DFT results

[AM05] hexagonal CuSnU (space group P6₃/mmc), +1% biaxial strain in the (0001) plane: calculated E_gap = 0.00 eV [measured: unstrained CuSnU (CaIn2 type, P63/mmc): band gap = 0 eV (a metal, no gap)]
[r²SCAN] D03 GaMn₃ (remark: not the ground state): formation energy = -0.04 eV atom⁻¹
[HSE] hexagonal HSY (space group P6̄m2): calculated E_gap = 2.41 eV
[r²SCAN] tetragonal Cl₅Cs₂Sc (space group P4/mmm): Voigt–Reuss–Hill shear modulus = 7.92 GPa, isotropic Young's modulus in the Voigt–Reuss–Hill (VRH) scheme = 19.71 GPa, C11 = 21.26 GPa, C12 = 2.03 GPa, C13 = 7.47 GPa
[HSE] rhombohedral Al₄CuNi₂ (space group R3m): atomic volume = 13.5 A^3/atom
[LDA] cubic AlCuF₄ (space group P4̄3m), at 4 GPa: atomic volume = 12.2 A^3/atom
[rSCAN] trigonal AgAl₆RhW₄ (space group P3̄m1): calculated E_gap = 0.00 eV
[GGA-PBEsol] tetragonal Se₃Sn (space group P4/nmm) (remark: doubtful: it relaxed to a cell whose proportions differ from the given one's by over 8%): atomic volume = 24.3 A^3/atom
[PET-OMat-S (machine-learned potential)] orthorhombic Ag₃CuLaSi₂ (space group Amm2), +3% biaxial strain in the (001) plane, other dimensions held: strain energy per atom = 18.35 meV per atom, mean biaxial stress (tension positive) = 4.894 GPa
[LDA] cubic Ni₇Rh (space group Fm3̄m), -0.8% biaxial strain in the (001) plane: strain energy per atom = 1.357 meV per atom, mean biaxial stress (tension positive) = -2.582 GPa
[PET-OMat-S (machine-learned potential)] tetragonal C₂Y (space group I4/mmm), -1% uniaxial strain along [110]: strain energy per atom = 0.827 meV per atom, stress along the uniaxial loading direction (positive for tension) = -1.926 GPa
[r²SCAN] trigonal CN₃Nb₃Ti (space group P3m1): lattice parameter a = 3.051 Å, cell length c = 10.65 Å, mass per unit volume = 7.356 g/cm^3, mean nearest-neighbour distance = 2.177 Å, minimum first-shell distance around Nb = 2.180 Å, longest Nb–X distance (X = first-shell neighbor) = 2.299 Å
[HSE] trigonal C₄Nb₆TaW (space group P3m1): calculated E_gap = 0.00 eV
[r2SCAN-L] rhombohedral CuGePSe (space group R3m), +0.75% biaxial strain in the (10-10) plane: DOS near EF (about ±0.2 eV) = 0.154 states/eV per atom, mean Fermi speed = 3.670 10⁵ m/s
[CHGNet 0.3.0 (machine-learned potential)] rhombohedral CsLaSTe (space group R3m), -2.4% biaxial strain in the (0001) plane: atomic volume = 36.9 A^3/atom
[PET-OMat-S (machine-learned potential)] orthorhombic Fe₁₄MnSi (space group Cmmm), +0.75% uniaxial strain along [100]: strain energy per atom = 0.278 meV per atom, stress along the uniaxial loading direction (positive for tension) = 1.040 GPa
[HSE] trigonal Pb₅S₃SnTe₃ (space group P3m1), +2.4% uniaxial strain along [0001], other dimensions held: mean nearest-neighbour distance = 3.037 Å, minimum first-shell distance around Sn = 2.884 Å, longest Sn–X distance (X = first-shell neighbor) = 3.264 Å
[r²SCAN] rhombohedral Fe₆InSi (space group R3̄m), no spin (remark: doubtful: it includes the strain energy of another functional's geometry): total energy with respect to the ferromagnetically initialised solution = 773.7 meV per Fe atom
[r2SCAN+D3(BJ)] monoclinic HfS₃Se₅Zr₃ (space group Cm), at 4 GPa: lattice parameter a = 23.88 Å, b-axis length = 3.670 Å, cell length c = 6.337 Å, mass per unit volume = 5.845 g/cm^3, mean nearest-neighbour distance = 2.579 Å, minimum first-shell distance around Zr = 2.535 Å
[rev-vdW-DF2] NaHSe (space group P4/nmm) (remark: doubtful: the cell is unstable against strain in DFT): C11 = -6.30 GPa, C12 = 47.65 GPa, C13 = 1.63 GPa, C33 = 16.25 GPa, C44 = -5.25 GPa
[GGA-PBEsol] tetragonal Ge₄MnTe₅ (space group I4) (remark: not the ground state): formation energy = -0.06 eV atom⁻¹
[GGA-PBEsol] rhombohedral AgCa₂Cl₆Li (space group R3), -1% biaxial strain in the (0001) plane: atomic volume = 23.5 A^3/atom
[PBEsol+DMFT] tetragonal Co₄InSc₅ (space group P4/mmm): largest paramagnetic-state d-shell local moment at long times = 0.324 μ_B, highest instantaneous on-site magnetic moment of the d electrons = 1.442 μ_B, QP mass enhancement = 1.441
[r²SCAN] trigonal AuIn₂Ni₂ (space group P3m1), at 8 GPa: DOS near EF (about ±0.2 eV) = 0.472 states/eV per atom
[SevenNet-l3i5 (machine-learned potential)] orthorhombic Ga₅MoNiTa (space group Pmm2): atomic volume = 15.0 A^3/atom
[r²SCAN] tetragonal CoNiPb₂Zr₂ (space group P4̄m2): DOS near EF (about ±0.2 eV) = 0.528 states/eV per atom, spin polarization near EF = -79.21 %, Voigt–Reuss–Hill shear modulus = 60.55 GPa, isotropic Young's modulus in the Voigt–Reuss–Hill (VRH) scheme = 154.8 GPa, C11 = 193.4 GPa, C12 = 88.92 GPa
[r²SCAN] trigonal C₈Nb₃Si₅ (space group P3m1), at 8 GPa: DOS near EF (about ±0.4 eV) = 0.325 states/eV per atom
[HSE06+D3] C6H11AuCl2S3 (space group P212121): longest H–X distance (X = first-shell neighbor) = 1.095 Å
[r2SCAN+D3(BJ)] monoclinic MoSe₄Te₄W₃ (space group Cm), +2% uniaxial strain along [100] (remark: doubtful): effective mass of electrons = 0.53 m_e
[r²SCAN] tetragonal Au₄CrMg₃ (space group I4/mmm) (remark: not the ground state): calculated E_gap = 0.00 eV
[rev-vdW-DF2] SiS2 (space group Pa-3): formation energy = -0.31 eV atom⁻¹ [measured: SiS2 (Ibam): formation enthalpy = -250.6 kJ/mol (298 K)]
[HSE] orthorhombic PtTe₅ (space group Cmmm) (remark: doubtful: it includes the strain energy of another functional's geometry): formation energy = -0.17 eV atom⁻¹